Simulation summary

Rb₆PdGe₂ (rubidium palladium germanide) in R-3m, (0001)-oriented surface by PBEsol → electron work function 1.96 eV
Sr₂WO₅ (strontium tungsten oxide) in Pnma by r2SCAN+rVV10 → K_0 109 GPa
Cs₂Zn₃SnP₄ (cesium zinc tin phosphide) in Ibam, (001)-oriented surface, against: CdTe by HSE06, as a correction to r2SCAN+rVV10 → ionization potential from the HSE06 hybrid functional 1.88 eV, HSE06 electron affinity 0.93 eV
ordered Mg₀.₅Zn₀.₅O in Pna2₁ by r2SCAN+rVV10 → atomic volume 11.7 A^3/atom
Zn₃BeSe₄ (zinc beryllium selenide) in I-42m, (110)-oriented surface by r2SCAN+rVV10 → surface energy σ 0.59 J m-2
Zr₂SiN(10-11) in P6₃/mmc by r2SCAN → electron work function 3.57 eV
Ba₇Fe₇F₃₄ (barium iron fluoride) in C2/m by r2SCAN → formation energy per atom -3.34 eV/atom
Bi₂W₃O₁₀(TeO₃)₂ in C2/c by r2SCAN+rVV10 → computed direct band gap 3.31 eV
Mn₃CoSi₄ (manganese cobalt silicide) in R3 by PBEsol → K_0 226 GPa
NaHf3Te6 in C2/m by r2SCAN+rVV10 → net magnetic moment μ 0.00 μ_B/atom
Ca₂V₂O₇ (calcium vanadium oxide) in P-1 by DD-r2SCANH → E_g^dir − E_g (DD-r2SCANH) 0.03 eV
SrLaN₂ (strontium lanthanum nitride) in C2/m by r2SCAN → computed E_g 0.00 eV
IrSb₁₆Si₁₅Te₄₈ in P1 by r2SCAN+rVV10 → atomic volume 32.2 A^3/atom
Ba-Rh-Cu compound Ba₂RhCu in P6₃/mmc by vdW-DF-cx → density 5.50 g cm⁻³, energy above the lowest-energy combination of other phases -38 meV atom⁻¹, N(E_F) 0.31 per eV per atom
YGa2 in P6/mmm by r2SCAN+rVV10 → rigidity modulus 66 GPa, Young's modulus (Y) 156 GPa
Li₂BeGeO₄(100) in I-4 by r2SCAN → IP 7.54 eV
ScZr₄N₅ (scandium zirconium nitride) in C2/m by r2SCAN → K_0 253 GPa
Mg₃Ni₃MnO₈ (magnesium nickel manganese oxide) in R-3m, (01-12)-oriented surface by r2SCAN+U → surface energy σ 1.16 J m-2
Hg₇Cd₂₄RhTe₃₂ (mercury cadmium rhodium telluride) in P-43m by r2SCAN+rVV10 → formation energy per atom -0.40 eV/atom
Ca₂Cu₃Ge₅ (calcium copper germanide) in Ibam by r2SCAN → K_0 81 GPa
Ti2CN in R-3m, (10-14) surface, sites: 1 by RPA, on RPBE's structures → E_ads(Cl) from the RPA -0.94 eV
TcAl₁₅C₈ (technetium aluminum carbide) in P3m1 by r2SCAN (remark: the magnetic order is undecided) → net magnetic moment μ 0.03 μ_B/atom
Th₂N₂Te(103) in I4/mmm by r2SCAN+rVV10 → surface energy σ 1.07 J m-2
Sb(N3)3 in R-3 by r2SCAN+rVV10 → density 2.94 g cm⁻³, energy above the lowest-energy combination of other phases 607 meV atom⁻¹, E_coh 4.02 eV/atom
Sc₅Si₆ (scandium silicide) in Cmmm by r2SCAN → density 3.34 g cm⁻³, energy above the lowest-energy combination of other phases 29 meV atom⁻¹, E_coh 5.13 eV/atom, N(E_F) 0.37 per eV per atom
HoPd2Si in Pnma, (101) surface by the study of adsorption in BEEF-vdW (on RPBE's structures) → σ_BEEF-vdW(ΔE_ads(H)) 0.10 eV, σ_BEEF-vdW(ΔE_ads(O)) 0.29 eV, BEEF-vdW error estimate for the adsorption energy of hydrogen relative to that of oxygen 0.21 eV
As₂Te₃ in P2₁/c by r2SCAN+rVV10 → density 5.73 g cm⁻³, energy above the lowest-energy combination of other phases 23 meV atom⁻¹, E_coh 2.71 eV/atom [experimental value: density 6.1 g/cm³; As2Te3 (C2/m): cohesive energy 2.64 eV per atom (heats of formation)]
Ba₂Pt₄Ge₅ (barium platinum germanide) in Cmcm by r2SCAN → K_0 100 GPa
Y₂Rh₉B₆ (yttrium rhodium boride) in P6/mmm by r2SCAN → K_0 220 GPa
K₂PbTe₂ (potassium lead telluride) in Cmc2₁ by r2SCAN+rVV10 → net magnetic moment μ 0.00 μ_B/atom
La4Ga2O9 in P21/c by HSE06 → computed direct band gap 5.35 eV
Lu17Al6VO36 in P1, (001) surface by r2SCAN (remark: may be polar) → surface energy σ 1.58 J m-2